* amorphous HfO₂ with 6.7×10¹⁴ OH/cm², reaction [C2H5O]* + Hf(NEtMe)4 → NEtMe* + [C2H5O]Hf(NEtMe)3 (Hf(NEtMe)4 = tetrakis(ethylmethylamido)hafnium) at a full inhibitor layer of ethanol (bound by EtOH + OH* → C2H5O* + H2O; 5.9 per nm²), less one molecule per cell,, at a gas pressure of 10 Pa, in a 1.19 nm² simulation cell: transition-state theory on rev-vdW-DF2//r2SCAN+rVV10 (remark: not checked against measurements; from a constrained structure, not a true saddle; one patch of a glass that a learned potential made; with estimated vibrations) log10 of the reverse rate constant in s⁻¹ (250 °C) -3.3, log10 of the reaction probability per collision (250 °C) -22.3
* bare TiN(100), reaction Mo(CO)6 → Mo(CO)5* + CO* at a full inhibitor layer of 1,3-dimethylimidazol-2-ylidene (bound by IMe → C5H7N2* + ½ H2; 3.4 per nm²), 1.78 nm² cell, gas at 10 Pa: transition-state theory on rev-vdW-DF2//r2SCAN+rVV10 (remark: not checked against measurements; a product has no bond to the surface, and might desorb; an unconfirmed saddle; its electronic state is in doubt; with estimated vibrations) log10 of the reverse rate constant in s⁻¹ (250 °C) 8.8
* clean W(110) surface, reaction MoCl5 → MoCl5* (between the inhibitors) at a full inhibitor layer of 1-octanethiol (bound by OctSH → C8H17S* + ½ H2; 6.1 per nm²), less one molecule per cell,, at a gas pressure of 10 Pa, in a 1.48 nm² simulation cell: transition-state theory on rev-vdW-DF2//r2SCAN+rVV10 (remark: not checked against measurements; from a constrained structure, not a true saddle; the inhibitors move aside, over an unknown barrier; the top may be a constrained point on the way into the layer; with estimated vibrations) log10 of the reverse rate constant in s⁻¹ (400 °C) -12.5, log10 of the reaction probability per collision (400 °C) -4.8
* bare Ru(0001), reaction [C4H6O2]H* + RuO4 → [C4H6O2]ORuO2(OH)* at a full inhibitor layer of butanoic acid (bound by nPrCOOH → C4H7O2* + ½ H2; 6.3 per nm²), 1.57 nm² cell, gas at 10 Pa: transition-state theory on rev-vdW-DF2//r2SCAN+rVV10 (remark: not checked against measurements; an unconfirmed saddle; with estimated vibrations) log10 of the reverse rate constant in s⁻¹ (250 °C) -6.1, log10 of the reaction probability per collision (250 °C) -11.3
* bare Cu(111), reaction [C5H9O2]* + HfCl4 → Cl* + [C5H9O2]HfCl3* at a full inhibitor layer of pivalic acid (bound by tBuCOOH → C5H9O2* + ½ H2; 3.4 per nm²), 1.48 nm² cell, gas at 10 Pa: transition-state theory on r2SCAN+rVV10 (remark: not checked against measurements; a chelated product may be lower; a product has no bond to the surface, and might desorb; from a constrained structure, not a true saddle; the top may be a constrained point on the way into the layer; with estimated vibrations) log10 of the reverse rate constant in s⁻¹ (250 °C) 3.0